Compound  Symmetry  System  Theory  Remark  Result
monoclinic MoY2O6  -  interstitial Ag  the study of a defect in HSE06 (with r²SCAN's lattice and size correction)  -  donor level below the CBM (HSE06) 0.96 eV; depth of the deepest CTL from the closest band edge (HSE06 hybrid functional) 0.96 eV
orthorhombic antiperovskite Sr3SiO  -  Sc substitutional on Sr  a hydrogen-like model (on r²SCAN+rVV10's band mass)  a hydrogen-like estimate  donor level below the CBM (HSE06) 0.00 eV; depth of the deepest CTL from the closest band edge (HSE06 hybrid functional) 0.00 eV
ordered Ga0.75Al0.25N  Pm, no. 6  Ti substitutional on Al  the study of a defect in HSE06 (with r²SCAN's lattice and size correction)  -  donor level below the CBM (HSE06) 0.69 eV; depth of the deepest CTL from the closest band edge (HSE06 hybrid functional) 0.69 eV
Zn3Se2S  Cc, no. 9  vanadium substitutional on Zn  the study of a defect in HSE06 (with r²SCAN's lattice and size correction)  -  donor level below the CBM (HSE06) 1.28 eV; depth of the deepest CTL from the closest band edge (HSE06 hybrid functional) 1.28 eV
scandium sesquitelluride  Fddd, no. 70  interstitial Y  a hydrogen-like model (on r²SCAN+rVV10's band mass)  a hydrogen-like estimate  donor level below the CBM (HSE06) 0.01 eV; depth of the deepest CTL from the closest band edge (HSE06 hybrid functional) 0.09 eV
AgCuInGaTe4  I-4  interstitial Cl  the study of a defect in HSE06 (with r²SCAN+rVV10's lattice and size correction)  -  donor level below the CBM (HSE06) 0.77 eV; HSE06 defect acceptor level above the VBM 0.46 eV; depth of the deepest CTL from the closest band edge (HSE06 hybrid functional) 0.46 eV
wollastonite-1A (monocalcium silicate)  -  P substitutional on Si  the study of a defect in HSE06 (with r²SCAN's lattice and size correction)  -  donor level below the CBM (HSE06) 1.62 eV; HSE06 defect acceptor level above the VBM 5.06 eV; depth of the deepest CTL from the closest band edge (HSE06 hybrid functional) 1.62 eV
layered perovskite Ti2Ca3O7  -  La substitutional on Ca  the study of a defect in HSE06 (in r²SCAN's lattice)  -  donor level below the CBM (HSE06) 0.06 eV; depth of the deepest CTL from the closest band edge (HSE06 hybrid functional) 0.06 eV
CdHg2TeSe2  Cmc2_1, no. 36  Cd vacancy  the study of a defect in HSE06 (with r²SCAN+rVV10's lattice and size correction)  -  donor level below the CBM (HSE06) 0.15 eV; HSE06 defect acceptor level above the VBM 0.45 eV; depth of the deepest CTL from the closest band edge (HSE06 hybrid functional) 0.15 eV
CdC2O2N2H6I2  P-1, no. 2  B substitutional on C  the study of a defect in HSE06 (with r²SCAN+rVV10's lattice and size correction)  -  donor level below the CBM (HSE06) 2.59 eV; HSE06 defect acceptor level above the VBM 1.46 eV; depth of the deepest CTL from the closest band edge (HSE06 hybrid functional) 1.46 eV
CdZnSn2As4  I-4  Bi on Cd's site  a hydrogen-like model (on r²SCAN's band mass)  a hydrogen-like estimate  donor level below the CBM (HSE06) 0.00 eV
Al2ZnGeN4  I-42m, no. 121  Cr substitutional on Zn  the study of a defect in HSE06 (with r²SCAN's lattice and size correction)  -  donor level below the CBM (HSE06) 1.94 eV; HSE06 defect acceptor level above the VBM 3.61 eV; depth of the deepest CTL from the closest band edge (HSE06 hybrid functional) 1.94 eV
lead carbodiimide  Pnma, no. 62  B substitutional on C  the study of a defect in HSE06 (in r²SCAN+rVV10's lattice)  -  donor level below the CBM (HSE06) 2.20 eV; HSE06 defect acceptor level above the VBM 0.41 eV; depth of the deepest CTL from the closest band edge (HSE06 hybrid functional) 0.41 eV
ordered Cd0.2Zn0.8Te0.8Se0.2  Imm2, no. 44  Rh substitutional on Zn  the study of a defect in HSE06 (with r²SCAN+rVV10's lattice and size correction)  -  donor level below the CBM (HSE06) 1.93 eV; HSE06 defect acceptor level above the VBM 1.22 eV; depth of the deepest CTL from the closest band edge (HSE06 hybrid functional) 0.82 eV
Ga4BaO7  C2/c, no. 15  As substitutional on Ga  the study of a defect in HSE06 (with r²SCAN's lattice and size correction)  -  donor level below the CBM (HSE06) 1.96 eV; depth of the deepest CTL from the closest band edge (HSE06 hybrid functional) 1.96 eV
CdAlSbSe  R3m  Os on Al's site  the study of a defect in HSE06 (with r²SCAN's lattice and size correction)  -  donor level below the CBM (HSE06) 0.32 eV; depth of the deepest CTL from the closest band edge (HSE06 hybrid functional) 0.32 eV
calcium ferrite-type strontium indium oxide  -  Hf substitutional on Sr  a hydrogen-like model (on r²SCAN's band mass)  a hydrogen-like estimate  donor level below the CBM (HSE06) 0.02 eV
ordered Ga0.875Al0.125Sb  F-43m, no. 216  Sn substitutional on Al  a hydrogen-like model (on r²SCAN+rVV10's band mass)  a hydrogen-like estimate  donor level below the CBM (HSE06) 0.01 eV; depth of the deepest CTL from the closest band edge (HSE06 hybrid functional) 0.01 eV
ordered CdSe0.75S0.25  Pmn2_1, no. 31  interstitial O  the study of a defect in HSE06 (with r²SCAN's lattice and size correction)  -  donor level below the CBM (HSE06) 1.32 eV; depth of the deepest CTL from the closest band edge (HSE06 hybrid functional) 0.36 eV
cubic pyrochlore scandium digermanate  -  W substitutional on Sc  the study of a defect in HSE06 (with r²SCAN's lattice and size correction)  -  donor level below the CBM (HSE06) 1.25 eV; HSE06 defect acceptor level above the VBM 4.76 eV; depth of the deepest CTL from the closest band edge (HSE06 hybrid functional) 2.12 eV
ferroelectric orthorhombic hafnium(IV) oxide  -  Se substitutional on Hf  the study of a defect in HSE06 (with r²SCAN's lattice and size correction)  -  donor level below the CBM (HSE06) 4.83 eV; HSE06 defect acceptor level above the VBM 3.60 eV; depth of the deepest CTL from the closest band edge (HSE06 hybrid functional) 2.49 eV
Cd2OS  I-42d  Sb on Cd's site  a hydrogen-like model (on r²SCAN's band mass)  a hydrogen-like estimate  donor level below the CBM (HSE06) 0.01 eV
Al2InN3  Cmc2_1, no. 36  Ti substitutional on In  the study of a defect in HSE06 (with r²SCAN's lattice and size correction)  -  donor level below the CBM (HSE06) 0.52 eV; depth of the deepest CTL from the closest band edge (HSE06 hybrid functional) 0.52 eV
Zn2GeSiN4  P21  V on Zn's site  the study of a defect in HSE06 (with r²SCAN's lattice and size correction)  -  donor level below the CBM (HSE06) 1.10 eV; depth of the deepest CTL from the closest band edge (HSE06 hybrid functional) 1.10 eV
ordered CdTe0.25Se0.5S0.25  I-42m, no. 121  Ga substitutional on Cd  a hydrogen-like model (on r²SCAN+rVV10's band mass)  a hydrogen-like estimate  donor level below the CBM (HSE06) 0.02 eV; depth of the deepest CTL from the closest band edge (HSE06 hybrid functional) 0.02 eV
BiSbTe3  P2/m, no. 10  Nb substitutional on Bi  the study of a defect in HSE06 (with r²SCAN+rVV10's lattice and size correction)  -  donor level below the CBM (HSE06) 0.39 eV; HSE06 defect acceptor level above the VBM 0.53 eV; depth of the deepest CTL from the closest band edge (HSE06 hybrid functional) 0.25 eV
tetradymite (Bi14Te13S8)  R-3  Ge on Bi's site  the study of a defect in HSE06 (with r²SCAN+rVV10's lattice and size correction)  -  donor level below the CBM (HSE06) 0.45 eV; HSE06 defect acceptor level above the VBM 0.38 eV; depth of the deepest CTL from the closest band edge (HSE06 hybrid functional) 0.38 eV
ordered LiTa0.5Nb0.5O3  R3, no. 146  Zr substitutional on Nb  the study of a defect in HSE06 (with r²SCAN's lattice and size correction)  -  donor level below the CBM (HSE06) 4.05 eV; HSE06 defect acceptor level above the VBM 1.10 eV; depth of the deepest CTL from the closest band edge (HSE06 hybrid functional) 1.10 eV
Bi2BaO4  C2/m, no. 12  Y substitutional on Ba  a hydrogen-like model (on r²SCAN+rVV10's band mass)  a hydrogen-like estimate  donor level below the CBM (HSE06) 0.03 eV; depth of the deepest CTL from the closest band edge (HSE06 hybrid functional) 0.03 eV
tetragonal beta-bismuth sesquioxide  -  Ti substitutional on Bi  a hydrogen-like model (on r²SCAN's band mass)  a hydrogen-like estimate  donor level below the CBM (HSE06) 0.00 eV; depth of the deepest CTL from the closest band edge (HSE06 hybrid functional) 0.00 eV
barium hexatitanate  P-1, no. 2  vanadium substitutional on Ti  the study of a defect in HSE06 (with r²SCAN's lattice and size correction)  -  donor level below the CBM (HSE06) 1.99 eV; HSE06 defect acceptor level above the VBM 3.11 eV; depth of the deepest CTL from the closest band edge (HSE06 hybrid functional) 1.99 eV
Ga2SiTe  I-42d, no. 122  As substitutional on Si  a hydrogen-like model (on r²SCAN's band mass)  a hydrogen-like estimate  donor level below the CBM (HSE06) 0.01 eV; depth of the deepest CTL from the closest band edge (HSE06 hybrid functional) 0.01 eV